Simulation summary

Q: What does PET-OMat-S (machine-learned potential) give for PdTa [P4/nmm, no. 129] (uniaxial [100] strain of +1%)?
A: The atomic volume is 16.7 Å3/atom.